{"compound": "Si6C3Sn2Ge", "space_group": "Fmm2, no. 42", "method": "DFT (LDA)", "remark": "doubtful: it includes the strain energy of another functional's geometry", "Si2CSn–Si2CGe mixing energy (Fmm2 endmembers as reference) [meV atom⁻¹]": -0.093}